DFT results

* amorphous InGaZnO4 of low density (5.24 g/cm³), metal with a share of the trapped electrons at an O vacancy holding one H (charge -1; with two electrons trapped on metals): LAK ΔSCF on r²SCAN geometries (remark: not checked against measurements; a learned potential made the glass; some sites may ionize in a larger cell; most sites are probably less stable than at charge +1) Ga 2p ΔBE spread (1σ over the 7 selected sites that are Ga) 0.27 eV, Zn 2p ΔBE spread (1σ over the 8 selected sites that are Zn) 0.34 eV